According to r²SCAN on HSE06 geometries, Ni on Si's site in 4H-SiC (P63mc) (4H polytype, charge +1, spin 1/2, on the hexagonal site of Si, about Cs symmetry, nucleus: C with 3 Si at 1.90 to 1.91 Å and 1 Ni at 1.93 Å, 1.93 Å from the atom with the most spin) (remark: in a test radical the isotropic part was over 25% off the all-electron value) has an A_iso(¹³C) of 0.73 MHz and a dipolar part of the ¹³C hyperfine interaction, (A∥ − A_iso)/2 of -3.27 MHz.
According to PBEsol on HSE06 geometries, N on C's site next to a vacancy of C in C (Fd-3m) (charge -2, spin 1/2, about Cs symmetry, nucleus: C with 3 C at 1.48 to 1.51 Å, with the most spin, mean of 2 alike) has an A_iso(¹³C) of 176 MHz, a dipolar part of the ¹³C hyperfine interaction, (A∥ − A_iso)/2 of 35.5 MHz and a net unpaired spin inside the atomic Voronoi polyhedron of 0.341 electrons.